DFT results

We ran PBE+D4 on Al2PAs [R3m] (-0.75% uniaxial strain along [11-20]) and found that its strain energy Es is 0.451 meV per atom and its stress along the uniaxial loading direction (positive for tension) is -0.907 GPa.
We ran GGA-PBEsol on WMo2Si6 [C222] (-0.75% biaxial strain in the (010) plane) and found that its strain energy Es is 2.574 meV per atom and its mean in-plane stress (negative in compression) is -4.060 GPa.
When GeSiN2O [Cm, no. 8] (biaxially strained by -3.6% in the (001) plane) is calculated with SCAN, the strain energy Es is 32.08 meV per atom and the mean in-plane stress (negative in compression) is -11.38 GPa.
When the Fe-Co compound FeCo2 [P-6m2, no. 187] (biaxially strained by -2.4% in the (0001) plane) is calculated with PET-OMat-S (machine-learned potential), the strain energy Es is 29.92 meV per atom and the mean in-plane stress (negative in compression) is -20.16 GPa.
We ran PET-OMAD-S+D3(BJ) (machine-learned potential) on In4SeS3 [P-3m1] (+1% biaxial strain in the (0001) plane) and found that its strain energy Es is 1.429 meV per atom and its mean in-plane stress (negative in compression) is 0.881 GPa.
When galena (PbS) [Fm-3m] (+2.4% uniaxial strain along [111]) is calculated with GGA-PBEsol, the strain energy Es is 2.378 meV per atom and the stress along the uniaxial loading direction (positive for tension) is 1.256 GPa.
When ordered Sn0.8Ge0.2S0.2Te0.8 [R3m, no. 160] (biaxially strained by +2% in the (11-20) plane) is calculated with GGA-PBE, the strain energy Es is 4.017 meV per atom and the mean in-plane stress (negative in compression) is 1.051 GPa.
When ordered In0.25Ga0.75Se0.25S0.75 [P3m1, no. 156] (under biaxial strain of +1.6% in the (0001) plane, other dimensions fixed) is calculated with optB88-vdW, the strain energy Es is 4.203 meV per atom and the mean in-plane stress (negative in compression) is 1.648 GPa.
We ran MACE-MPA-0 (machine-learned potential) on ordered Ga0.5Al0.5P [P3m1, no. 156] (uniaxial strain ∥ [0001]: -1.5%) and found that its strain energy Es is 2.486 meV per atom and its stress along the uniaxial loading direction (positive for tension) is -2.532 GPa.
When ordered In0.25Ga0.75Se0.75S0.25 [P3m1, no. 156] (biaxially strained by +1% in the (0001) plane) is calculated with PET-OMAD-S+D3(BJ) (machine-learned potential), the strain energy Es is 1.572 meV per atom and the mean in-plane stress (negative in compression) is 1.083 GPa.
When a sheet of Ga6TeSe2S3 (+0.8% uniaxial strain along a shortest lattice vector) is calculated with r2SCAN meta-GGA, the strain energy Es is 0.408 meV per atom and the uniaxial stress (tension positive) is 0.588 N/m.
We ran PET-OMat-S (machine-learned potential) on rock salt lanthanum monosulfide (biaxially strained by +2% in the (001) plane) and found that its strain energy Es is 11.98 meV per atom and its mean in-plane stress (negative in compression) is 3.596 GPa.
We ran MACE-MPA-0 (machine-learned potential) on MoSi3C4 [Cm, no. 8] (uniaxial strain ∥ [001]: -1%) and found that its strain energy Es is 0.931 meV per atom and its stress along the uniaxial loading direction (positive for tension) is -2.648 GPa.
When a freestanding sheet of HfPt2SSe5 (uniaxial ε = -1% along the shortest lattice translation) is calculated with GGA-PBE, the strain energy Es is 0.987 meV per atom and the uniaxial stress (tension positive) is -0.735 N/m.
We ran GGA-PBEsol on ordered Ba2NCl0.2Br0.8 [R-3m, no. 166] (uniaxial strain ∥ [11-20]: +2.25%) and found that its strain energy Es is 1.926 meV per atom and its stress along the uniaxial loading direction (positive for tension) is 0.976 GPa.
We ran PET-OMAD-S (machine-learned potential) on CdZnSeTe [P3m1] (+1.5% biaxial strain in the (11-20) plane) and found that its strain energy Es is 3.301 meV per atom and its mean in-plane stress (negative in compression) is 1.252 GPa.